Simulation summary

Task: estimate the r²SCAN result for a (10-11)-oriented surface of rhombohedral iridium (Ir) in R-3m, No. 166 (d_slab = 11.7 Å).
Answer: average DOS within approximately ±0.2 eV of the Fermi level 1.205 states/eV per atom

Q: What does r²SCAN give for IrCoGa2 in P4/mmm?
A: The average DOS within approximately ±0.2 eV of the Fermi level is 0.285 states/eV per atom, the mean Fermi speed is 6.061 10⁵ m/s, the spin polarisation near the Fermi level is 23.24 % and the highest spin magnetic moment among all atomic sites is 0.823 μ_B.

Q: What does r²SCAN+SOC give for a neutral vacancy on the Sn sublattice in hexagonal Ni-In-Sn compound Ni3InSn2 in P6/mmm, No. 191 (calculated in a cell of 36 atoms)?
A: The average DOS within approximately ±0.4 eV of the Fermi level is 0.449 states/eV per atom.

Task: estimate the vdW-DF-C09 result for Sn substituting for P in AgZnPO4 in I-4 (1 in 5) (remark: doubtful: it includes the strain energy of another functional's geometry).
Answer: ΔE_sub 5.04 eV

Task: estimate the GGA-PBEsol result for a (110)-oriented surface of cubic VCrMnGe (vanadium chromium manganese germanide) in F-43m, No. 216 (d_slab = 4.1 Å) (remark: doubtful).
Answer: total magnetic moment per atom 0.70 μB per atom

Q: What does HSE06 give for a (110)-oriented surface of monoclinic BaI2O6 in C2/c, No. 15 (d_slab = 12.3 Å)?
A: The surface energy per unit area is 0.25 J/m².

Task: estimate the r²SCAN result for triclinic Na4Li4HfSnO8 in P-1, No. 2.
Answer: electron band mass 0.48 m_e

Q: What does r²SCAN-L give for the (100) surface of SnS in P4/nmm (10.4 Å film)?
A: The surface energy per unit area is 0.25 J/m².

Q: What does HSE06 give for a Sn atom occupying a Zr lattice site in monoclinic ZrGe2N4 in Cc, No. 9 (substitution level 1/4)?
A: The computed widest DOS gap near the Fermi level EF is 2.504 eV and the computed energy gap between occupied and unoccupied states is 2.504 eV.

Q: What does r²SCAN+SOC give for W2Mo5C7 in P-6m2?
A: The formation enthalpy is -0.21 eV atom⁻¹.

Task: estimate the GGA-PBEsol result for a (001)-oriented surface of orthorhombic Fe-Pd-Cu compound FePd5Cu6 in Immm, No. 71 (d_slab = 5.7 Å).
Answer: average DOS within approximately ±0.2 eV of the Fermi level 0.723 states/eV per atom, spin polarisation near the Fermi level -39.89 % and highest spin magnetic moment among all atomic sites 3.169 μ_B

Q: What does HSE06 give for a Se atom occupying an O lattice site (site 1 of 3) in monoclinic MnZn2O3 (manganese zinc oxide) in Cc, No. 9 (substitution level 1/18) (remark: doubtful: it includes the strain energy of another functional's geometry)?
A: The ΔE_sub is 2.49 eV.

Task: estimate the HSE06 result for orthorhombic YRhGe (yttrium rhodium germanide) in Pnma, No. 62.
Answer: average DOS within approximately ±0.4 eV of the Fermi level 0.357 states/eV per atom

Q: What does r²SCAN+D3(BJ) give for a Tl atom occupying an In lattice site in tetragonal In-Ga-Sn compound InGaSn2 in P4/mmm, No. 123 (substitution level 1/8) (remark: doubtful: the cells may differ in a second way, such as a distortion that only some of them made, so their differences needn't come from the stated change)?
A: The ΔE_sub is 0.57 eV.

Q: What does r²SCAN+SOC give for a (010)-oriented surface of orthorhombic La-Pd-Au compound La3Pd2Au3 in Cmcm, No. 63 (d_slab = 10.5 Å)?
A: The E_vac − EF is 2.84 eV.

Q: What does mBEEF give for a (100)-oriented surface of monoclinic In2Ga2S3Se3 in C2, No. 5 (d_slab = 9.5 Å)?
A: The ionization potential is 6.21 eV.